Computed values

At the LDA level, the (110) surface of Au2Ag8Zn (C2/m) (7.8 Å film) shows a work function φ of 4.48 eV.

At the PBEsol level, the (10-10) face of Sr-La compound SrLa2 (P-3m1) (16.4 Å film) shows a work function φ of 2.73 eV.

At the r2SCAN level, the (110) face of Ru-Co-Al compound RuCo2Al3 (P4/mmm) (8.2 Å film) (remark: doubtful: the cells may be in different spin or electronic states, so their differences needn't come from the stated change) shows a work function φ of 4.80 eV.

According to GAM, the (11-20) face of TaRuGe (tantalum ruthenium germanide) (P-6m2) (8.5 Å film) has a work function φ of 4.31 eV.

According to r2SCAN, the (110) face of Zr-Pd-In compound ZrPd2In (P4/mmm) (4.8 Å film) has a work function φ of 4.11 eV.

According to rev-vdW-DF2, the (10-10) face of Mg-Rh compound Mg2Rh (P-62m) (6.5 Å film) has a work function φ of 4.16 eV.

At the r2SCAN+SOC level, the (11-20) face of AuSn2Sb (gold tin antimonide) (R-3m) (6.3 Å film) shows a work function φ of 4.37 eV.

At the BEEF-vdW level, the (010) face of Rh-Cu compound Rh5Cu (C2/m) (5.6 Å film) shows a work function φ of 5.17 eV.